First-principles data

1. ordered Ta₀.₇₅Nb₀.₂₅P in Imm2, (100) face, 4.9 Å film: r2SCAN mean distance to the nearest neighbour 2.489 Å, distance between the film's outermost nuclei 3.801 Å, shortest distance between two atoms 2.467 Å
2. Mg₃Sc₄Ru in P4/mmm, (110) face, 6.8 Å film: r2SCAN mean distance to the nearest neighbour 2.949 Å, distance between the film's outermost nuclei 4.677 Å, shortest distance between two atoms 2.606 Å
3. MgRh₂Bi₄ in R3̄m, (101̄1) face, 11.6 Å film: r2SCAN mean distance to the nearest neighbour 2.765 Å, distance between the film's outermost nuclei 10.35 Å, shortest distance between two atoms 2.646 Å
4. Ba2SiO2S2 in P21/m, (010) surface, 12.1 Å film: HSE06 mean distance to the nearest neighbour 2.040 Å, distance between the film's outermost nuclei 10.81 Å, shortest distance between two atoms 1.615 Å
5. KLiTlSb in R3m, (112̄0) face, 7.1 Å film: HSE06 mean distance to the nearest neighbour 2.988 Å, distance between the film's outermost nuclei 4.989 Å, shortest distance between two atoms 2.688 Å
6. Pd8Au2Te in C2/m, (100) surface, 6.9 Å film: r2SCAN mean distance to the nearest neighbour 2.692 Å, distance between the film's outermost nuclei 5.864 Å, shortest distance between two atoms 2.593 Å
7. MnRhCoZn in F-43m, (110) surface, 8.2 Å film: PBEsol (remark: doubtful) mean distance to the nearest neighbour 2.459 Å, distance between the film's outermost nuclei 6.847 Å, shortest distance between two atoms 2.410 Å
8. Ir₂Co₃ in I4/mmm, (110) face, 5.6 Å film: PBEsol mean distance to the nearest neighbour 2.414 Å, distance between the film's outermost nuclei 3.656 Å, shortest distance between two atoms 2.337 Å
9. BaIrSnGe in P4/nmm, (100) face, 10.5 Å film: r2SCAN mean distance to the nearest neighbour 2.755 Å, distance between the film's outermost nuclei 9.781 Å, shortest distance between two atoms 2.394 Å
10. KLiCu₂Cl₄ in I222, (001) face, 4.0 Å film: HSE06 mean distance to the nearest neighbour 2.317 Å, distance between the film's outermost nuclei 2.645 Å, shortest distance between two atoms 2.144 Å
11. Ba2SrZn in P4mm, (110) surface, 8.5 Å film: r2SCAN mean distance to the nearest neighbour 3.576 Å, distance between the film's outermost nuclei 6.340 Å, shortest distance between two atoms 3.208 Å
12. W7Ni6 in R-3m, (10-11) surface, 8.1 Å film: r2SCAN mean distance to the nearest neighbour 2.465 Å, distance between the film's outermost nuclei 7.482 Å, shortest distance between two atoms 2.286 Å
13. V₃C in Pnma, (010) face, 6.5 Å film: r2SCAN mean distance to the nearest neighbour 1.996 Å, distance between the film's outermost nuclei 5.431 Å, shortest distance between two atoms 1.955 Å
14. MgRuGa in Amm2, (100) face, 10.5 Å film: r2SCAN mean distance to the nearest neighbour 2.585 Å, distance between the film's outermost nuclei 8.667 Å, shortest distance between two atoms 2.490 Å
15. La2Pd6Al in P-3m1, (10-10) surface, 14.9 Å film: r2SCAN mean distance to the nearest neighbour 2.580 Å, distance between the film's outermost nuclei 13.24 Å, shortest distance between two atoms 2.431 Å
16. NaAsS₂ in C2/c, (001) face, 11.0 Å film: HSE06 mean distance to the nearest neighbour 2.385 Å, distance between the film's outermost nuclei 8.615 Å, shortest distance between two atoms 2.164 Å
17. Zr₄PtZn in C2/m, (100) face, 16.3 Å film: PBEsol mean distance to the nearest neighbour 2.832 Å, distance between the film's outermost nuclei 14.18 Å, shortest distance between two atoms 2.747 Å
18. PdSn in P6₃/mmc, (101̄0) face, 14.1 Å film: r2SCAN mean distance to the nearest neighbour 2.700 Å, distance between the film's outermost nuclei 12.49 Å, shortest distance between two atoms 2.675 Å
19. Zr₂Ta₃Si₄ in P2₁/c, (010) face, 13.6 Å film: r2SCAN mean distance to the nearest neighbour 2.569 Å, distance between the film's outermost nuclei 12.46 Å, shortest distance between two atoms 2.412 Å
20. ordered Ag₂Te₀.₅Se₂.₅ in I4/m, (110) face, 12.3 Å film: r2SCAN mean distance to the nearest neighbour 2.685 Å, distance between the film's outermost nuclei 10.98 Å, shortest distance between two atoms 2.609 Å
21. Y₅ScN₆ in C2/m, (010) face, 15.3 Å film: r2SCAN mean distance to the nearest neighbour 2.304 Å, distance between the film's outermost nuclei 13.48 Å, shortest distance between two atoms 2.115 Å
22. BaFeP in P4/nmm, (100) face, 13.3 Å film: r2SCAN mean distance to the nearest neighbour 2.485 Å, distance between the film's outermost nuclei 12.31 Å, shortest distance between two atoms 2.139 Å
23. ZrNiGe in Pnma, (001) face, 3.6 Å film: r2SCAN mean distance to the nearest neighbour 2.451 Å, distance between the film's outermost nuclei 2.201 Å, shortest distance between two atoms 2.289 Å
24. FeCoPdNi in P4mm, (110) face, 5.4 Å film: PBEsol mean distance to the nearest neighbour 2.444 Å, distance between the film's outermost nuclei 3.882 Å, shortest distance between two atoms 2.369 Å